First-principles data

r²SCAN run on Ni3Sb4Sm3 (110) in I-43d (remark: on (110), nearest to Ni) finished: NH3 dissociation barrier relative to the adsorbed molecule at the r2SCAN level = 1.09 eV, r²SCAN transition state energy for dissociative chemisorption of NH3 = 0 eV
r²SCAN run on AgCa2N (001) in Cmcm (remark: on (001), N next to Ca, H to Ca and N) finished: NH3 dissociation barrier relative to the adsorbed molecule at the r2SCAN level = 0.33 eV, r²SCAN transition state energy for dissociative chemisorption of NH3 = -0.4 eV